Computed values

DFT-r2SCAN predicts that Na3(ClO4)(O2) (P-42m) has a total magnetic moment per atom of 0.00 μB/atom.
rev-vdW-DF2 gives C42H22O2N6S8 (P-1) a total magnetic moment per atom of 0.00 μB/atom.
DFT-r2SCAN gives cubic hafnium oxide a total magnetic moment per atom of 0.00 μB/atom.
DFT-r2SCAN gives Ni3Sn (I4/mmm) a total magnetic moment per atom of 0.00 μB/atom.
r2SCAN+U gives Ni2WO5 (P-1) a total magnetic moment per atom of 0.00 μB/atom.
DFT-r2SCAN gives Sc9B (P-3m1) (remark: the magnetic order is undecided) a total magnetic moment per atom of 0.54 μB/atom.
r2SCAN+U gives Li2ZnF4 (Fd-3m) a total magnetic moment per atom of 0.00 μB/atom.
DFT-r2SCAN predicts that Sr3PtC2 (R-3m) has a total magnetic moment per atom of 0.00 μB/atom.